First-principles data

crystal  case  theory  remark  ²⁹Si isotropic hyperfine coupling constant [MHz]  ²⁹Si anisotropic HFCC A_aniso (A∥ = A_iso + 2A_aniso) [MHz]
Si-I  substitutional Ir impurity, charge 0, spin 1/2, about C3v symmetry, nucleus: Si with 4 Si at 2.35 to 2.36 Å, 7.62 Å from the atom with the most spin, mean of 3 alike  PBEsol on HSE06 geometries  rough, as it's sensitive to the k-mesh; the isotropic part lacks core polarization  -4.41  -1.27